RbKSn2Bi2 (P3m1)
functional: HSE06 hybrid DFT
net moment: 0.00 μB per atom